Calculated properties

added Na atom in a-Al2O3, charge state +1, averaged over cells; PBEsol on r2SCAN geometries (remark: not checked against measurements; a learned potential made the glass; a lower path may be missing); barrier to migrate 10 Å from its lowest site 2.64 eV
added Cu atom in a-MgSiO3, charge state +1, averaged over cells; PBEsol on r2SCAN geometries (remark: not checked against measurements; a learned potential made the glass); barrier to migrate 10 Å from its lowest site 1.75 eV
one extra In atom in amorphous SiC:H containing 42% H, charge state 0, averaged over cells; r²SCAN (remark: not checked against measurements; the glass is a bond-switching model; charge or spin leaves the guest in some cells); barrier to migrate 10 Å from its lowest site 1.91 eV
Au dissolved interstitially in a-Si:H with 10% H, charge state 0, averaged over cells; PBEsol on r2SCAN geometries (remark: not checked against measurements; a learned potential made the glass; charge or spin leaves the guest in some cells; a saddle is unconfirmed; a lower path may be missing); barrier to migrate 10 Å from its lowest site 1.47 eV
Cu dissolved interstitially in a-Si:H with 10% H, charge state 0, averaged over cells; HSE06 on r2SCAN geometries (remark: not checked against measurements; a learned potential made the glass; charge or spin leaves the guest in some cells; an electronic state is unsure; a saddle is unconfirmed); barrier to migrate 10 Å from its lowest site 1.19 eV
added Ga atom in a-SiCN:H (H content 21 at.%), charge state 0, averaged over cells; r2SCAN+rVV10 on r2SCAN geometries (remark: not checked against measurements; the glass is a bond-switching model; charge or spin leaves the guest in some cells; the guest binds to a flaw of the glass in some cells); barrier to migrate 10 Å from its lowest site 3.48 eV
added Li atom in a-CaMgSi2O6, charge state +1, averaged over cells; HSE06 on r2SCAN geometries (remark: not checked against measurements; a learned potential made the glass); barrier to migrate 10 Å from its lowest site 1.13 eV
isolated Al atom dissolved in borosilicate glass (B/Si = 4/15), charge state +1, averaged over cells; r²SCAN (remark: not checked against measurements; the glass is a bond-switching model); barrier to migrate 10 Å from its lowest site 2.65 eV
added Ru atom in a-Si4O5N2, charge state +1, averaged over cells; HSE06 on r2SCAN geometries (remark: not checked against measurements; a learned potential made the glass); barrier to migrate 10 Å from its lowest site 1.90 eV
interstitial Na atom in porous organosilicate glass (SiCOH) with two methyls per three Si atoms, charge state +1, averaged over cells; HSE06 on r2SCAN geometries (remark: not checked against measurements; the glass is a bond-switching model; a saddle is unconfirmed); barrier to migrate 10 Å from its lowest site 0.61 eV
added Cu atom in a-Ta3N5, charge state +2, averaged over cells; r2SCAN+rVV10 on r2SCAN geometries (remark: not checked against measurements; a learned potential made the glass; charge or spin leaves the guest in some cells); barrier to migrate 10 Å from its lowest site 2.09 eV
additional Sn atom in F-doped silica glass (SiOF) with 7% F, charge state +1, averaged over cells; DD-PBE0 on r2SCAN geometries (remark: not checked against measurements; the glass is a bond-switching model; a lower path may be missing); barrier to migrate 10 Å from its lowest site 1.12 eV
an extra Na atom in amorphous Y2O3, charge +1, mean over cells; HSE06 on r2SCAN geometries (remark: not checked against measurements; a learned potential made the glass); barrier to migrate 10 Å from its lowest site 2.62 eV
a-SiOₓ with x = 1.5 and one extra K atom, charge state +1, averaged over cells; HSE06 on r2SCAN geometries (remark: not checked against measurements; the glass is a bond-switching model); barrier to migrate 10 Å from its lowest site 1.38 eV
one extra Ca atom in amorphous SiC:H containing 42% H, charge state 0, averaged over cells; r²SCAN (remark: not checked against measurements; the glass is a bond-switching model; a lower path may be missing); barrier to migrate 10 Å from its lowest site 2.69 eV
added Cu atom in a-HfO2, charge state 0, averaged over cells; r2SCAN+rVV10 on r2SCAN geometries (remark: not checked against measurements; a learned potential made the glass; charge or spin leaves the guest in some cells; a lower path may be missing; a saddle is unconfirmed; an electronic state is unsure); barrier to migrate 10 Å from its lowest site 1.93 eV